{"compound": "GaBi (001)", "space_group": "P4/nmm", "system": "film 14.1 angstroms in thickness", "method": "MACE-MPA-0 (machine-learned potential)", "surface energy γ [J m⁻²]": 0.12}
{"compound": "Zr2TaC3 (001)", "space_group": "I4/mmm", "system": "film 20.6 angstroms in thickness", "method": "PBEsol", "surface energy γ [J m⁻²]": 1.71}
{"compound": "FeB-type TiSi (100)", "system": "film 12.9 angstroms in thickness", "method": "PBEsol", "surface energy γ [J m⁻²]": 2.59}
{"compound": "GaNO4 (100)", "space_group": "I-4", "system": "film 6.8 angstroms in thickness", "method": "SevenNet-0 (machine-learned potential)", "surface energy γ [J m⁻²]": -0.57}
{"compound": "B2NP (11-20)", "space_group": "P3m1", "system": "film 4.3 angstroms in thickness", "method": "PBE", "surface energy γ [J m⁻²]": 0.45}
{"compound": "Cu3Al4", "space_group": "C2/m", "system": "(100) surface, 8.8 Å film", "method": "r2SCAN", "surface energy γ [J m⁻²]": 1.09}
{"compound": "ordered W0.5Mo0.5 (100)", "space_group": "Cmmm", "system": "film 6.4 angstroms in thickness", "method": "rev-vdW-DF2", "remark": "doubtful: it includes the strain energy of another functional's geometry", "surface energy γ [J m⁻²]": 3.90}
{"compound": "ordered Ga0.2Al0.8Sb (100)", "space_group": "Imm2", "system": "film 4.3 angstroms in thickness", "method": "r2SCAN", "surface energy γ [J m⁻²]": 0.52}
{"compound": "dhcp Al (0001)", "space_group": "P63/mmc", "system": "film 4.7 angstroms in thickness", "method": "PBEsol", "surface energy γ [J m⁻²]": 0.93, "observed": "Al (fcc, Fm-3m): mean surface energy 1.14 J/m²"}
{"compound": "NaTl (001)", "space_group": "Fd-3m", "system": "film 13.4 angstroms in thickness", "method": "PBEsol", "remark": "doubtful: it includes the strain energy of another functional's geometry", "surface energy γ [J m⁻²]": 0.44}
{"compound": "Ga2Al3As4Sb", "space_group": "R3m", "system": "(11-20) surface, 4.1 Å film", "method": "r2SCAN", "remark": "doubtful: it includes the strain energy of another functional's geometry", "surface energy γ [J m⁻²]": 0.58}
{"compound": "Zr2TaC2N (001)", "space_group": "I4/mmm", "system": "film 13.7 angstroms in thickness", "method": "LDA", "remark": "doubtful: it includes the strain energy of another functional's geometry", "surface energy γ [J m⁻²]": 2.09}
{"compound": "Ti2Mo2CN (100)", "space_group": "Imm2", "system": "film 8.4 angstroms in thickness", "method": "PBEsol", "surface energy γ [J m⁻²]": 2.20}
{"compound": "vacancy-ordered double perovskite Rb2SnCl6 (111)", "system": "film 11.7 angstroms in thickness", "method": "PBEsol", "surface energy γ [J m⁻²]": 0.06}
{"compound": "monoclinic ZrO2 (010)", "system": "film 5.2 angstroms in thickness", "method": "CHGNet 0.3.0 (machine-learned potential)", "surface energy γ [J m⁻²]": 1.61, "observed": "ZrO2 (monoclinic, P21/c): mean surface energy 2.9 J/m² (surface enthalpy, hydrated surface, averaged over facets, calorimetry on nanoparticles)"}
{"compound": "ordered Zr0.5Ti0.5C (11-20)", "space_group": "R-3m", "system": "film 4.8 angstroms in thickness", "method": "PET-OMAD-S (machine-learned potential)", "surface energy γ [J m⁻²]": 3.63}
{"compound": "AuCuSn2 (11-20)", "space_group": "P-3m1", "system": "film 4.3 angstroms in thickness", "method": "PET-OMAD-S (machine-learned potential)", "surface energy γ [J m⁻²]": 0.81}
{"compound": "rutile SnO2 (001)", "space_group": "P42/mnm", "system": "film 4.8 angstroms in thickness", "method": "MACE-MPA-0 (machine-learned potential)", "surface energy γ [J m⁻²]": 1.97}
{"compound": "Mg2CdO3", "space_group": "C2/m", "system": "(100) surface, 13.2 Å film", "method": "PET-MAD-S 1.6+D3(BJ) (machine-learned potential)", "surface energy γ [J m⁻²]": 0.95}
{"compound": "beta-tin Si (110)", "system": "film 11.8 angstroms in thickness", "method": "SCC-DFTB (tight binding)", "surface energy γ [J m⁻²]": 1.05, "observed": "Si (Fd-3m): surface energy 1.81 J/m² (single crystal, (110) face, double cantilever beam)"}
{"compound": "Mg2SnZnO4 (110)", "space_group": "I4mm", "system": "film 8.7 angstroms in thickness", "method": "PBE", "remark": "doubtful: it includes the strain energy of another functional's geometry", "surface energy γ [J m⁻²]": 0.21}
{"compound": "In2GaP3 (100)", "space_group": "Imm2", "system": "film 8.0 angstroms in thickness", "method": "PET-OMat-S (machine-learned potential)", "surface energy γ [J m⁻²]": 0.60}
{"compound": "thenardite (Na2SO4)", "space_group": "Fddd", "system": "(001) surface, 6.2 Å film", "method": "PBEsol", "surface energy γ [J m⁻²]": 0.32}
{"compound": "In4As3Sb", "space_group": "P3m1", "system": "(11-20) surface, 11.1 Å film", "method": "PBE+D3(BJ)", "remark": "doubtful: it includes the strain energy of another functional's geometry", "surface energy γ [J m⁻²]": 0.55}